First-principles data

Pb2HfTiO6 [P4/mmm] by TPSS -> electron band mass 0.78 m_e
SnPbO₂, 2D form, +2% in-plane uniaxial strain perpendicular to the shortest lattice vector, other dimensions fixed by LDA (remark: doubtful: the k-points may have missed a band edge, or a crossing of bands) -> electron band mass 0.52 m_e